HgBiSb [C2/m] | r2SCAN+rVV10 | relative excess of N(E) just below EF over N(E) just above 1.6 % | min(DOS just below EF, DOS just above EF) 0.30 per eV per atom
TaGe [P2_13] | DFT (r2SCAN) | relative excess of N(E) just below EF over N(E) just above 13.4 % | min(DOS just below EF, DOS just above EF) 0.27 per eV per atom